DFT results

At the PBE0-D3(BJ)//ωB97X-D3(BJ) level, the dissociative (e,2e) reaction of gas-phase C4H2 leading to neutral CHCCC and the H⁺ ion (parent molecule: butadiyne) shows a thermodynamic threshold energy at 0 K of 19.11 eV. According to TASK on r²SCAN geometries, SnO2 (P42/mnm) doped on the Sn site at an atomic ratio Ce/(Ce + Sn) = 3.12% (8.6×10²⁰ cm⁻³) (neutral dopants arranged periodically, fixed undoped r2SCAN cell, without spin-orbit interaction) (remark: not checked against measurements) has a doping-induced valence band edge shift (aligned at the host cores) of -0.010 eV, a spectral weight retained by the valence band edge of 99 %, a Ce character at the top of the valence band of 0.0 %, a ΔE_CBM (doped minus undoped, host cores aligned) of 0.183 eV, a conduction-band-edge spectral weight after doping of 93 % and a CBM weight on Ce of 0.2 %. At the DFT-PBEsol level, an aluminum interstitial in Al3V (vanadium trialuminide) [I4/mmm] (D0_22 structure) (remark: the same calculation in r2SCAN missed its lab check on diffusion in compounds) shows a basal-plane migration energy of 0.77 eV and an activation energy for diffusion in the basal plane (formation + migration), stoichiometric crystal at 300 °C of 5.77 eV. At the r²SCAN-D4//ωB97X-D3(BJ) level, gaseous AsEt (name: ethylarsenic) shows an adiabatic ionization energy of 8.53 eV.